Calculated properties

formula	symmetry	case	theory	result	experiment
WZ aluminum arsenide(101̄0) surface	-	thickness t = 7.0 Å	PBE+D3(BJ)+SOC	electron affinity 3.76 eV	AlAs (zincblende, F-43m): electron affinity = 3.5 eV (298 K)
intermetallic Zr₂PtNi(010) surface	Amm2, #38	thickness t = 10.1 Å	PBEsol	surface energy 2.04 J/m^2	-
In₄AlAs₂Sb₃(112̄0) surface	R3m, #160	thickness t = 4.5 Å	r²SCAN	electron affinity 3.61 eV	-
Cd₂STe(112̄0) surface	R3m, #160	thickness t = 6.7 Å	LDA	ionization potential (IP) 5.63 eV	-